{"formula": "(110) Ag4CuZn5 surface", "sg": "P4/mmm, tetragonal", "case": "6.3 Å slab", "xc": "HSE06", "remark": "doubtful: it includes the strain energy of another functional's geometry", "surface energy [J/m2]": 1.01}